Computed values

Within PBEsol, Hf2Al3 (Fdd2) is found to have a volume of 17.7 Å³/atom.

Within r2SCAN+rVV10, Rb3Na (P63/mmc) is found to have a shear modulus of 1 GPa and a Young's modulus of 3 GPa.